Computed values

With r²SCAN+rVV10, we obtain for the band of the scissor of NH2 bonded to Si (3 modes per cell) at the reacting site after the step N-H* + MoO2Cl2 → N-MoO2Cl* + HCl on 2×1-reconstructed (100) face of silicon with each row consisting of identically oriented NH2–Si–Si–H dimers (lateral cell size 1.2 nm²) (remark: not checked against measurements; this method's intensities are noisy on Si and Ge, and weak ones by twofold or more; the product may have lower forms) an infrared intensity (per cell, field normal to the surface) of 28 km/mol. With r²SCAN+rVV10, we obtain for the band of the Mo-O stretch of O bonded to Hf and Mo (the higher in wavenumber of 2 such; one mode per cell) at the reacting site after the step MoO2Cl2 → MoO2Cl* + Cl* on bare (-111) surface of monoclinic HfO2 (lateral cell size 1.3 nm²) (remark: not checked against measurements; the product may have lower forms) an infrared intensity (per cell, field normal to the surface) of 10 km/mol. With rev-vdW-DF2, we obtain for the band of the symmetric N-H stretch of weakly hydrogen-bonded NH2 bonded to Si (the lower in wavenumber of 2 such; 4 modes per cell) at the reacting site before the step N-H* + HfCl4 → N-HfCl3* + HCl on α-cristobalite SiO2(101) with 4.9 NH2 per nm² (1.6 nm² cell) (remark: not checked against measurements; one of several forms of this termination) an infrared intensity (per cell, field normal to the surface) of 15 km/mol. Calculations on the band of the antisymmetric C-H stretch of CH3 bonded to N (the lower in wavenumber of 2 such; one mode per cell) at the reacting site after the step N-H* + SiMe2(NMe2)2 → N-SiMe(NMe2)2* + CH4 on β-Si3N4(0001) with 6.0 NH2/nm² and 6.0 NH/nm² (lateral cell size 1.5 nm²) with rev-vdW-DF2 (remark: not checked against measurements; the product may have lower forms) yield an infrared intensity (per cell, field normal to the surface) of 8.4 km/mol.